With binary-encounter-Bethe (BEB) theory on G0W0 levels//ωB97X-D3(BJ), we obtain for gaseous MoO2H2 (name: dihydridodioxomolybdenum) (remark: not checked against measurements) a total electron-impact ionization cross section at 200 eV of 6.90 Å², a total electron-impact ionization cross section at 500 eV of 4.26 Å² and a total electron-impact ionization cross section at 1000 eV of 2.64 Å².

Calculations on gaseous AlOCl2 (name: dichlorooxoaluminium) with binary-encounter-Bethe (BEB) theory on G0W0 levels//ωB97X-D3(BJ) (remark: not checked against measurements) yield a total electron-impact ionization cross section at 200 eV of 7.82 Å², a total electron-impact ionization cross section at 500 eV of 4.56 Å² and a total electron-impact ionization cross section at 1000 eV of 2.75 Å².

Calculations on gaseous HfF2(OH)2 (name: difluorodihydroxohafnium) with binary-encounter-Bethe (BEB) theory on G0W0 levels//ωB97X-D3(BJ) (remark: not checked against measurements) yield a total electron-impact ionization cross section at 200 eV of 9.06 Å², a total electron-impact ionization cross section at 500 eV of 5.81 Å² and a total electron-impact ionization cross section at 1000 eV of 3.65 Å².

Calculations on gaseous W(CF3)F5 (name: pentafluoro(trifluoromethyl)tungsten) with binary-encounter-Bethe (BEB) theory on G0W0 levels//ωB97X-D3(BJ) (remark: not checked against measurements) yield a total electron-impact ionization cross section at 200 eV of 13.5 Å², a total electron-impact ionization cross section at 500 eV of 9.09 Å² and a total electron-impact ionization cross section at 1000 eV of 5.83 Å².